DFT results

According to HSE06, Rh2Co3Ni (space group C2/m) has a magnetic moment of 1.54 Bohr magnetons per atom.
At the HSE06 level, the neutral O interstitial in Y<sub>3</sub>Pt<sub>8</sub>Cu (space group P1, #1) (cell size N<sub>atoms</sub> = 36) shows an average DOS within approximately ±0.4 eV of the Fermi level of 0.411 states/eV per atom.
According to HSE06, Zr<sub>2</sub>TiCo<sub>2</sub>Si<sub>3</sub> (space group Cmc2<sub>1</sub>, #36) has a calculated energy gap of 0.00 eV.
According to PBEsol, Pt<sub>2</sub>CoAl<sub>3</sub> (space group P4/mmm, #123) has a R at 589 nm of 48.88 %, a refractive index at 589 nm of 2.892, an extinction coefficient k at 589 nm of 2.735, a refractive index at 193 nm of 2.238 and an extinction coefficient k at 193 nm of 2.151.
At the HSE06 level, As incorporated on the Al sublattice in Heusler TiCu<sub>2</sub>Al (1 in every 8 substituted) shows an average DOS within approximately ±0.4 eV of the Fermi level of 0.349 states/eV per atom.
At the BLYP level, a (110)-oriented surface of L21 Ni<sub>2</sub>CuSb (film thickness 4.2 Å) shows an average DOS within approximately ±0.2 eV of the Fermi level of 1.092 states/eV per atom.
According to r2SCAN, a (001)-cut slab of Mg<sub>2</sub>ZnO<sub>3</sub> (≈13-Å-thick layer, film plane {100} in the underlying cubic frame, outermost Zn exchanged for Hg) has a workfunction of 3.32 eV.
At the HSE06 level, a (11-20)-oriented surface of Mn<sub>2</sub>Rh<sub>3</sub>Ge (space group P-3m1, #164) (film thickness 8.5 Å) shows an average DOS within approximately ±0.2 eV of the Fermi level of 0.270 states/eV per atom, a spin polarization near E<sub>F</sub> of -9.25 % and a maximum atom-resolved spin moment of 4.394 μ_B.
According to r2SCAN, a neutral Bi-on-Sr antisite defect in SrCaAgBi (space group F-43m, #216) (cell size N<sub>atoms</sub> = 32) has an average nearest-neighbor outward relaxation at the defect site of -0.094 angstrom and a greatest distance moved by any host atom of 0.211 angstrom.
According to PBEsol, Co<sub>3</sub>Cu<sub>4</sub> (space group R3m, #160) has a volume per atom of 10.9 Å3/atom.
At the optB88-vdW level, WGeAs (space group C2/m, #12) shows a calculated energy gap of 0.00 eV.
According to SOGGA, the (11-20) surface of CaPb2Te3 (space group P-3m1) (11.3 Å film) has an EA of 3.60 eV.
At the HISS level, a (110)-cut slab of Mg<sub>4</sub>AgIn<sub>5</sub> (thickness ≈ 9 Å, Cd substituted for the outermost In) shows a workfunction of 3.96 eV.
At the optB88-vdW level, FeCo<sub>6</sub>Pd<sub>2</sub> (space group C2/m, #12) shows an average DOS within approximately ±0.4 eV of the Fermi level of 1.000 states/eV per atom, a spin polarization near E<sub>F</sub> of -64.11 % and a maximum atom-resolved spin moment of 2.821 μ_B.
According to vdW-DF3-opt1, HfPt<sub>2</sub>S<sub>6</sub> (space group R-3, #148) has a hole eff. mass (directional harmonic avg.) of 1.243 m₀.
At the PBEsol level, Nb<sub>3</sub>WMo<sub>2</sub> (space group Cmmm, #65) shows an average DOS within approximately ±0.2 eV of the Fermi level of 0.604 states/eV per atom, an isotropic shear modulus μ (Hill approximation) of 86.45 GPa, an E<sub>VRH</sub> of 231.3 GPa, a ν (Hill average) of 0.338, a polycrystalline longitudinal sound velocity of 5.642 km s⁻¹ and a polycrystalline shear wave velocity of 2.793 km s⁻¹.
At the HSE06 level, Al substituting for Mg in MgCd2Hg2S5 (space group I-4m2) (1 in 5) (remark: doubtful: it includes the strain energy of another functional's geometry) shows a substitution energy E<sub>sub</sub> of 1.18 eV.
According to SevenNet-0 (machine-learned potential), a neutral In monovacancy in In<sub>4</sub>GaNAs<sub>4</sub> (space group I-4, #82) (30-atom host supercell, chemical potentials taken from the elemental phases) has an energy of formation of 1.72 eV.
At the HSE12 level, CaPdAg (space group Imma) shows a calculated energy gap of 0.00 eV.
At the LDA level, the (110) surface of K2PdF4 (space group C2/m) (5.0 Å film) shows an ionisation energy of 4.51 eV.
According to HISS+SOC, a (001)-oriented surface of InSnI<sub>3</sub> (space group C2/m, #12) (film thickness 11.6 Å) has an ionisation energy of 5.94 eV.
According to r2SCAN, the (100) surface of Ca4PbTe5 (space group I4/mmm) (9.0 Å film) has an ionisation energy of 4.71 eV.
At the HSE06 level, a neutral O monovacancy (3-fold site) in NiSeO<sub>3</sub> (nickel selenite) (space group Pnma, #62) (cell size N<sub>atoms</sub> = 40) (remark: not the ground state) shows a calculated max. energy gap near E<sub>F</sub> of 2.290 eV, a calculated energy gap between occupied and unoccupied states of 2.290 eV, a net spin magnetisation per cell of 16 μ_B and a maximum atom-resolved spin moment of 1.774 μ_B.
According to LDA, the (010) surface of TiPt2 (space group Immm) (9.4 Å film) has a workfunction of 4.41 eV.
At the optB88-vdW level, Ni incorporated on the Co sublattice in V<sub>2</sub>Mn<sub>3</sub>CoSi<sub>2</sub> (space group R3m, #160) (1 in every 4 substituted) shows an average DOS within approximately ±0.4 eV of the Fermi level of 0.595 states/eV per atom.
According to HSE06, Ge incorporated on the Mo sublattice in MgMoN<sub>2</sub> (space group P6<sub>3</sub>/mmc, #194) (5.56% Ge doping) has a calculated max. energy gap near E<sub>F</sub> of 1.111 eV and a calculated energy gap between occupied and unoccupied states of 0.138 eV.
At the r2SCAN level, FeMn<sub>2</sub>Pd<sub>2</sub>Ni<sub>3</sub> (space group P2/m, #10) (remark: not the ground state) shows an average DOS within approximately ±0.4 eV of the Fermi level of 0.632 states/eV per atom, a spin polarization near E<sub>F</sub> of -56.44 %, an isotropic shear modulus μ (Hill approximation) of 56.84 GPa, an E<sub>VRH</sub> of 152.2 GPa, a maximum atom-resolved spin moment of 3.955 μ_B and a ν (Hill average) of 0.339.
At the rVV10 level, In incorporated on the Ge sublattice (site 2 of 3) in Ge<sub>3</sub>Sb<sub>2</sub>Se<sub>3</sub>Te<sub>3</sub> (space group Cm, #8) (1 in every 9 substituted) shows an average DOS within approximately ±0.4 eV of the Fermi level of 0.291 states/eV per atom.
According to HSE06, Sc incorporated on the Pb sublattice (site 2 of 2) in LiTlPb<sub>2</sub>O<sub>6</sub> (space group R3, #146) (1 in every 8 substituted) (remark: doubtful: it includes the strain energy of another functional's geometry) has a substitution energy E<sub>sub</sub> of -5.12 eV.
At the LDA level, a neutral Mo-on-Hf antisite (8-fold site) in Hf5Mo5Ge6 (space group P321) (32-atom cell, from the pure elements) (remark: doubtful: it includes the strain energy of another functional's geometry) shows an energy of formation of 1.17 eV.
According to PET-OMat-S (machine-learned potential), Rh incorporated on the Co sublattice in inverse Heusler Fe<sub>2</sub>CoGe (1 in every 8 substituted) has a substitution energy E<sub>sub</sub> of -0.10 eV.
At the HSE06 level, the (100) surface of La3Pd2Si2N3 (space group I4/mmm) (7.7 Å film) (remark: doubtful: it includes the strain energy of another functional's geometry) shows a surface energy per unit area of 1.15 J m-2.